TiNb5Mn6 intermetallic (Immm) was studied in DFT-r2SCAN, where its average net Bader charge per Ti atom equals 1.27 e, its average net Bader charge per Nb atom equals 0.69 e and its average net Bader charge per Mn atom equals -0.79 e.
SnVO4 (tin vanadium oxide) (Cmmm) was studied in r2SCAN+U, where its average net Bader charge per Sn atom equals 2.61 e, its average net Bader charge per V atom equals 2.27 e and its average net Bader charge per O atom equals -1.22 e.
SrCaAg2Sb2 (strontium calcium silver antimonide) (P-3m1) was studied in r2SCAN+rVV10, where its average net Bader charge per Sr atom equals 1.43 e, its average net Bader charge per Ca atom equals 1.44 e, its average net Bader charge per Ag atom equals -0.39 e and its average net Bader charge per Sb atom equals -1.04 e.
Within DFT-r2SCAN, EuInN (europium indium nitride) (P4/nmm) is found to have an average net Bader charge per Eu atom of 1.52 e, an average net Bader charge per In atom of 0.17 e and an average net Bader charge per N atom of -1.68 e.
Within DFT-r2SCAN, Ag2Nb2(P2O7)3 (P63/m) is found to have an average net Bader charge per Ag atom of 0.79 e, an average net Bader charge per Nb atom of 3.03 e, an average net Bader charge per P atom of 3.88 e and an average net Bader charge per O atom of -1.47 e.
Within r2SCAN+rVV10, TlMgScCl6 (thallium magnesium scandium chloride) (P-31c) is found to have an average net Bader charge per Tl atom of 0.80 e, an average net Bader charge per Mg atom of 1.74 e, an average net Bader charge per Sc atom of 2.02 e and an average net Bader charge per Cl atom of -0.76 e.
Within r2SCAN+rVV10, Bi2ZnF12 (bismuth zinc fluoride) (P-1) is found to have an average net Bader charge per Bi atom of 3.01 e, an average net Bader charge per Zn atom of 1.58 e and an average net Bader charge per F atom of -0.63 e.
Within DFT-r2SCAN, Tm2Mo2C3 (C2/m) is found to have an average net Bader charge per Tm atom of 1.67 e, an average net Bader charge per Mo atom of 0.90 e and an average net Bader charge per C atom of -1.72 e.
Within DFT-r2SCAN, HfAuSi (C2/m) is found to have an average net Bader charge per Hf atom of 1.60 e, an average net Bader charge per Au atom of -1.12 e and an average net Bader charge per Si atom of -0.47 e.
Within DFT-r2SCAN, SrYAu2Ga4 intermetallic (Amm2) is found to have an average net Bader charge per Sr atom of 1.33 e, an average net Bader charge per Y atom of 1.69 e, an average net Bader charge per Au atom of -1.28 e and an average net Bader charge per Ga atom of -0.11 e.
Tb2MnGa6 intermetallic (Fm-3m) was studied in DFT-r2SCAN, where its average net Bader charge per Tb atom equals 1.49 e, its average net Bader charge per Mn atom equals 0.27 e and its average net Bader charge per Ga atom equals -0.54 e.
NaCl-type RaS was studied in r2SCAN+rVV10, where its average net Bader charge per Ra atom equals 1.49 e and its average net Bader charge per S atom equals -1.49 e.
Within DFT-r2SCAN, Zr2CeGeO8 (I-42m) is found to have an average net Bader charge per Ce atom of 2.47 e, an average net Bader charge per Zr atom of 2.68 e, an average net Bader charge per Ge atom of 2.48 e and an average net Bader charge per O atom of -1.29 e.
MnLi2GeBr6 (R3) was studied in r2SCAN+U+rVV10, where its average net Bader charge per Li atom equals 0.91 e, its average net Bader charge per Mn atom equals 1.36 e, its average net Bader charge per Ge atom equals 1.03 e and its average net Bader charge per Br atom equals -0.70 e.
Y3AsP2 (P-3m1) was studied in DFT-r2SCAN, where its average net Bader charge per Y atom equals 1.85 e, its average net Bader charge per As atom equals -1.80 e and its average net Bader charge per P atom equals -1.88 e.
Within DFT-r2SCAN, Sr3Mg2In3 intermetallic (Immm) is found to have an average net Bader charge per Sr atom of 1.22 e, an average net Bader charge per Mg atom of 1.06 e and an average net Bader charge per In atom of -1.92 e.
Within DFT-r2SCAN, ZrTaSn (P4/nmm) is found to have an average net Bader charge per Zr atom of 1.28 e, an average net Bader charge per Ta atom of 0.26 e and an average net Bader charge per Sn atom of -1.54 e.
Within DFT-r2SCAN, Ti3Ta intermetallic (Cmcm) is found to have an average net Bader charge per Ti atom of 0.57 e and an average net Bader charge per Ta atom of -1.70 e.
Within DFT-r2SCAN, GaCr3S5 (gallium chromium sulfide) (P1) is found to have an average net Bader charge per Ga atom of 0.66 e, an average net Bader charge per Cr atom of 1.39 e and an average net Bader charge per S atom of -0.97 e.
Within r2SCAN+U, LuCo2CmO6 (Pmc21) is found to have an average net Bader charge per Lu atom of 2.23 e, an average net Bader charge per Co atom of 1.53 e, an average Bader charge of Cm of 2.12 e and an average net Bader charge per O atom of -1.23 e.
Within DFT-r2SCAN, CrP4 (chromium phosphide) (C2/m) is found to have an average net Bader charge per Cr atom of 1.03 e and an average net Bader charge per P atom of -0.26 e.
Within r2SCAN+rVV10, CdHg2Te2Se (Cmc21) is found to have an average net Bader charge per Hg atom of 0.24 e, an average net Bader charge per Cd atom of 0.71 e, an average net Bader charge per Te atom of -0.28 e and an average net Bader charge per Se atom of -0.63 e.
Na3H2At (I4/mmm) was studied in DFT-r2SCAN, where its average net Bader charge per Na atom equals 0.85 e, its average net Bader charge per H atom equals -0.82 e and its average net Bader charge per At atom equals -0.90 e.
Within DFT-r2SCAN, ScNi12 intermetallic (I4/mmm) is found to have an average net Bader charge per Sc atom of 1.71 e and an average net Bader charge per Ni atom of -0.14 e.
C12H6N2S3 (P-1) was studied in r2SCAN+rVV10, where its average net Bader charge per C atom equals 0.10 e, its average net Bader charge per H atom equals 0.10 e, its average net Bader charge per N atom equals -1.27 e and its average net Bader charge per S atom equals 0.24 e.
Cr2As (chromium arsenide) (P-62m) was studied in DFT-r2SCAN, where its average net Bader charge per Cr atom equals 0.70 e and its average net Bader charge per As atom equals -1.39 e.
Within r2SCAN+rVV10, FrYbMnSe3 (francium ytterbium manganese selenide) (Cmcm) is found to have an average net Bader charge per Fr atom of 0.81 e, an average net Bader charge per Yb atom of 1.72 e, an average net Bader charge per Mn atom of 1.06 e and an average net Bader charge per Se atom of -1.20 e.
Al2Pt2CoFeTi2 (P-4m2) was studied in DFT-r2SCAN, where its average net Bader charge per Ti atom equals 1.48 e, its average net Bader charge per Fe atom equals -0.56 e, its average net Bader charge per Co atom equals -0.60 e, its average net Bader charge per Pt atom equals -2.72 e and its average net Bader charge per Al atom equals 1.82 e.
La2SiP4 (P21/m) was studied in DFT-r2SCAN, where its average net Bader charge per La atom equals 1.73 e, its average net Bader charge per Si atom equals 1.85 e and its average net Bader charge per P atom equals -1.33 e.
Within DFT-r2SCAN, Ba2NiIrGa6 intermetallic (R-3m) is found to have an average net Bader charge per Ba atom of 1.18 e, an average net Bader charge per Ni atom of -0.61 e, an average net Bader charge per Ir atom of -1.38 e and an average net Bader charge per Ga atom of -0.06 e.
Mg6RhPt2 intermetallic (P-3m1) was studied in DFT-r2SCAN, where its average net Bader charge per Mg atom equals 1.52 e, its average net Bader charge per Rh atom equals -1.85 e and its average net Bader charge per Pt atom equals -3.64 e.
C10H15N9Zn (P-1) was studied in r2SCAN+rVV10, where its average net Bader charge per Zn atom equals 1.27 e, its average net Bader charge per C atom equals 0.30 e, its average net Bader charge per N atom equals -0.59 e and its average net Bader charge per H atom equals 0.07 e.